{"compound": "TiWO5", "space_group": "Amm2", "system": "+1.5% (100) biaxial strain", "method": "PBE", "cell volume per atom [Å^3/atom]": 13.7}
{"compound": "Li4V3Mn3O12", "space_group": "F222", "method": "PBE+U", "maximum spin magnetic moment on a single atom [Bohr magnetons]": 4.200}
{"compound": "ordered Ga0.2Al0.8Sb", "space_group": "Imm2", "system": "(010) biaxial strain, ε_∥ = -2.25%, ε_⊥ = 0", "method": "HSE06@PBE", "computed minimum direct band gap [eV]": 1.603, "expt.": "Ga0.2Al0.8Sb (alloy, F-43m): band gap 1.49 eV (300 K, cast ingot, p-type 8.6e17 to 2.8e18 cm-3, optical)"}
{"compound": "RbLiTa2O6", "space_group": "Amm2", "system": "-1% (001) biaxial strain", "method": "revPBE", "cell volume per atom [Å^3/atom]": 13.1}